Simulation summary

compound & case & functional & remark & ¹¹⁵In nuclear quadrupole coupling constant [MHz] & Voronoi atomic spin population ρ [electrons] \\
\hline
cubic diindium trioxide & P-for-O substitution (P(O)), charge +2, spin 1/2, about C1 symmetry, nucleus: In with 5 O at 2.11 to 2.23 Å and 1 P at 2.74 Å, 2.74 Å from the atom with the most spin & r2SCAN on HSE06 geometries & this charge is never the stable one & 205 & 0.042 \\